Simulation summary

According to r2SCAN+rVV10, trigonal KMgInBr6 (space group #163) has an E_f of -1.45 eV atom⁻¹.
At the DFT (r2SCAN) level, tetragonal Sr2Ca4As3F2 (space group #139) shows a volume-normalized absorption cross section of a small nanosphere in water (400–700 nm) of 5.3 μm²/μm³ and a volume-normalized absorption cross section of a small nanosphere in water (700–1350 nm) of 6.4 μm²/μm³.
At the r2SCAN+rVV10 level, orthorhombic K2Cu5Te5 (space group #63) shows a Cu 3d PDOS at EF (states/eV/Cu atom) of 0.12, a Te 5s PDOS at EF (states/eV/Te atom) of 0.004 and a Te 5p PDOS at EF (states/eV/Te atom) of 0.30.
At the DFT (r2SCAN) level, rhombohedral BaCa6Mg (space group #166) shows a shortest Ca–Mg bond length of 3.50 Å, a smallest calcium–calcium separation d_min of 3.68 Å and a shortest Ba–Ca bond length of 3.92 Å.
According to DFT (r2SCAN), tetragonal Ca2Ni4AlP3 (space group #115) has an ε′(633 nm) of -2.1 and an ε2 at 633 nm of 11.
According to r2SCAN+rVV10, triclinic KPuGe2Br8 (space group #2) has a site-resolved magnetic moment (Pu) of 4.80 μ_B.
According to DFT (r2SCAN), tetragonal Ta4Ru5Zn (space group #123) has a net magnetization of 0.11 Bohr magnetons per atom.
According to r2SCAN+U, triclinic V4O7F5 (space group #1) has an elastic constant C45 of -4.6 GPa, an elastic constant C46 of -2.8 GPa and an elastic constant C56 of 6.4 GPa.
At the DFT (r2SCAN) level, orthorhombic ordered TiGe1.5Si0.5 (space group #51) shows an elastic constant C11 of 272 GPa, an elastic constant C12 of 84.7 GPa, an elastic constant C13 of 66.7 GPa, an elastic constant C22 of 242 GPa, an elastic constant C23 of 60.9 GPa and an elastic constant C33 of 171 GPa.
According to r2SCAN+rVV10, orthorhombic Rb4At3Br (space group #65) has an electron effective mass mn* (density of states) of 0.30 m₀, an effective density of states at the conduction band edge at room temperature of 4.2e+18 per cm³, an energy offset of the second conduction band from the first of 1.12 eV, a mh* of 3.0 m₀, a m*_DOS,h of 3.5 m₀ and a hole effective density of states (Nv) at room temperature of 1.6e+20 per cm³.
According to GW (G0W0@r2SCAN), bixbyite diindium trioxide (space group #206) has a calculated band-gap energy of 2.86 eV. In experiments on In2O3 (Ia-3), the band gap is 2.8 eV (cubic, direct).
According to DFT (r2SCAN), Cu2Ta4O11 (space group C2/c) has a mean Bader charge on copper atoms of 0.73 e, a mean Bader charge on tantalum atoms of 3.06 e and a mean Bader charge on oxygen atoms of -1.24 e.
According to DFT (r2SCAN), Mn3Al4Si2 (space group C2) (remark: metallic, and in good metals electrons carry most of the heat) has a ratio of bulk to shear moduli (K/G) of 1.07, a longitudinal acoustic velocity of 6.61 km/s, a S-wave velocity VS of 4.26 km/s, an average speed of sound of 4.68 km/s, a Debye temperature (ΘD) of 593 K and a glass limit of κ_lat of 1.5 W/m-K.
At the DFT (r2SCAN) level, orthorhombic Ba2PtO3 (space group #71) shows an effective hole mass parallel to b of 0.82 m₀ and an a-axis hole mass mh,a of 2.0 m₀.
At the r2SCAN+U level, tetragonal RuGd-1212 (space group #127) shows a mean atomic volume of 12.2 Å^3/atom.
According to DFT (r2SCAN), hexagonal Mg5Pd (space group #189) has an E_f of -0.23 eV atom⁻¹.